Computed values

* AlN, substitutional palladium on the aluminum site (PdAl), charge +1, spin 1, about C3v symmetry, nucleus: Al with 4 N at 1.87 to 1.89 Å, 3.18 Å from the atom with the most spin, mean of 6 alike: DD-PBE0 on HSE06 geometries quadrupole coupling eQVzz/h of ²⁷Al -2.61 MHz, net spin on the atom (in its Voronoi cell) 0.009 electrons